Calculated properties

With ωB97X-D3(BJ), we obtain for gaseous ZrCl3(hfac) (name: trichloro(hexafluoroacetylacetonato)zirconium) a smallest chlorine–zirconium–oxygen angle of 88 °, a max. bond angle Cl-Zr-O of 164 ° and an O-Zr-O bond angle of 75 °.